First-principles data

r²SCAN+rVV10 gives In4As3Te in I-42m a ρλ along the worst axis of 31.4 ×10⁻¹⁶ Ω m². DFT (r2SCAN) predicts that Pr2B5 in C2/c has a mean Pr Bader volume of 22.3 Å3 and a mean B Bader volume of 10.6 Å3. DFT (r2SCAN) predicts that AlPt7Sr2P3 in I-4m2 has a Vzz(Sr) of -1.73 ×10²¹ V/m², a Sr-site field-gradient asymmetry parameter of 0.97, a Sr NQCC (absolute value) of 12.8 MHz, a highest nuclear quadrupole resonance frequency of strontium of 1.96 MHz, a Vzz(Al) of -0.25 ×10²¹ V/m² and an Al-site field-gradient asymmetry parameter of 0.00. DFT (r2SCAN) gives InPd5La12 in Immm a heat of formation of -0.6 eV/atom.